Within EV93, the (11-20) surface of Cs2KI3 (space group P-3m1) (10.5 Å film) is found to have a conduction band minimum below the vacuum level of 1.6 eV. Hg substituting for Al in Ni5Al (space group P-62m) (1 in 6) was studied in r²SCAN (remark: doubtful), where its net μ$_{spin}$ per cell equals 14.52 Bohr magnetons. Within rev-vdW-DF2, a Sb$_{S}$ center (site 7 of 7) in ordered NbWS$_{3.5}$Se$_{0.5}$ (space group P3m1) (14.3% Sb) is found to have an electronic DOS in a window of about ±0.4 eV centered on the Fermi energy of 0.325 states/eV per atom. Within PBEsol+D3, the (11-20) surface of Hg3ZnTe4 (space group R3m) (11.3 Å film) is found to have a theoretical bandgap of 0.9 eV.